When the triclinic ordered TiTa0.5Nb1.5(001) surface (P-1) (13.8 Å film) is calculated with r2SCAN, the density of electronic states g(E) within roughly 0.2 eV on either side of the Fermi level is 1.441 states/eV per atom. When hexagonal Ag-Al-Ga compound Ag12AlGa5 (P-62m) is calculated with PET-OMat-S (machine-learned potential), the elastic stiffness constant C44 is 23.84 GPa, the highest Gamma-point phonon wavenumber of the calculated cell is 230.6 cm^-1, the E_mix (ref. Ag2Al and Ag2Ga, both P-62m) is -1.246 meV/atom, the isotropic Poisson ratio (VRH) is 0.344, the longitudinal sound speed in the polycrystalline material is 3.688 km/s and the aggregate shear-wave velocity VS is 1.797 km/s.